First-principles data

Compound & Symmetry & System & Theory & Remark & Result \\
\hline
the gas-phase ion-pair formation e⁻ + CH2OMe → OCH3⁺ (rearranged) + CH2⁻ + e⁻ & - & parent molecule: methoxymethyl radical & B2GP-PLYP-D3(BJ)//ωB97X-D3(BJ) & not checked against measurements & E$_{th}$ (thermochemical, 0 K) 10.74 eV \\
borosilicate glass with four B to 15 Si (modelled as Si30B8O72) & - & reaction B-O + H2O → B-OH + H-O of one molecule with one B-O bond, at one 1.37 Å bond picked for a low product, with the attacked B bonded to 3 O, and the leaving O to 2 B at an angle of 130° to the bond & r2SCAN+rVV10 & barely checked against measurements; the glass is a bond-switching model; probably about 0.2 eV too low, to judge by coupled cluster on molecules & saddle-point energy (isolated molecule + pristine glass taken as zero) 0.45 eV; E$_{act}$ with respect to the molecule's most favorable state next to the bond 0.93 eV \\
gaseous CH3NOSi (SMILES O=C=N[SiH3]) & - & from the crystal with space group Pnma, 4 formula units per primitive cell & rev-vdW-DF2 & - & dipole moment 2.23 D; lowest harmonic vibrational frequency 11 cm⁻¹; average Si–N bond length 1.716 Å \\
gas-phase reaction SiMeCl3 + HF → SiFCl3 + CH4 & - & - & PBE0-D3(BJ) & - & size of the imaginary frequency along the reaction coordinate at the transition state 927 cm⁻¹; internuclear distance of the partially broken F-H bond in the activated complex 1.221 Å; internuclear distance of the partially broken Si-C bond in the activated complex 2.078 Å; C-H distance of the forming bond at the TS 1.303 Å; Si-F distance of the forming bond at the TS 1.864 Å \\
(100) HfF$_4$ surface & - & reaction Hf(CF3COO)2* + F* + CF3COOH(g) → Hf(CF3COO)3* + HF(g) at a top Hf atom (originally bonded to 6 F), in-plane supercell area: 1.52 nm2 & HSE06-D3(BJ)//r2SCAN+rVV10 & not checked against measurements & reaction energy of ligand uptake -0.49 eV \\
first transition state (TS1) of aqueous Si–N bond cleavage by H2O, assisted by NH$_3$, in the Si(NH$_2$)$_3$-NHSiH$_3$ cluster model of silicon nitride & - & 3 further explicit waters, etchant at 1 mol/L, associative path; at this point: Si-O forms and H transfer & ωB97M-V/SMD//B3LYP-D4 & - & Si-N WBO (bond to leaving group) 0.73; intrinsic atomic orbital (IAO) charge on the Si center 1.69 e; IAO atomic charge on the departing N atom -1.18 e; Wiberg index of the developing Si···O bond 0.36 \\
Al-doped wurtzite Zn$_{0.67}$Mg$_{0.33}$O with Al on 4.17% of cation sites and charge-compensating vacancies on 2.08% of cation sites & - & fully relaxed, single Zn$_{29}$Mg$_{16}$Al$_2$O$_{48}$ SQS, single domain & LDA & not checked against measurements & elastic stiffness coefficient c11 (Voigt notation) 205 GPa; elastic stiffness coefficient c12 (Voigt notation) 121 GPa; elastic stiffness coefficient c13 (Voigt notation) 106 GPa; elastic stiffness coefficient c33 (Voigt notation) 189 GPa; elastic stiffness coefficient c44 (Voigt notation) 41 GPa \\
zinc-blende SiGe & F-43m & interstitial Ge, an ordered alloy, charge +2, atom: Si with 5 Ge at 2.40 to 2.53 Å, 2.5 Å from the defect & HSE06 ΔSCF on r2SCAN geometries & such values missed their lab check; one k-point can split like atoms by about 0.3 eV; the frozen core may make Si's shifts 10 to 20% too large & Si 2p binding energy shift with respect to the pristine bulk 0.84 eV \\
substitutional Cl impurity at a lattice site 0.7 Å beneath the (10-10) surface of Ru & - & off-site relaxation of Cl & rev-vdW-DF2 & this method missed its lab check on pure metals & E$_{sub}$ (Cl from HCl(g) − ½H$_2$(g), Ru to Ru(s)) -0.19 eV; seg. energy (ref. like site at depth 4.6 Å, negative favors this site) -4.54 eV \\
F at the Σ13 (510)[001] symmetric tilt grain boundary in bcc Mo & - & areal solute density 1/0.76 nm⁻² & r2SCAN & not checked against measurements & FS segregation energy with the solute in its most stable site on either fracture surface, substitutional site in bulk Mo as zero (negative = bound) -5.76 eV \\
gas-phase reaction Sb(NMe2)2 → Sb(NMe2) + NMe2 & - & - & a collision-limit estimate on PBE0-D3(BJ) & not checked against measurements; a ground state's spin is unsure & log10 k$_∞$ (s⁻¹), upper bound, 200 °C -2.0; log10 k$_∞$ (s⁻¹), upper bound, 300 °C 1.7; log10 k$_∞$ (s⁻¹), upper bound, 400 °C 4.4 \\
beta-Si$_3$N$_4$ & P6$_3$/m & v$_{\mathrm{N}}$ center, charge -1, on the N site with 3 Si at 1.73 to 1.74 Å, atom: Si with 3 N at 1.73 to 1.80 Å, 1.7 Å from the defect & PBEsol ΔSCF on r2SCAN geometries & such values missed their lab check; the frozen core may make Si's shifts 10 to 20% too large & Si 2p binding energy shift with respect to the pristine bulk -1.73 eV \\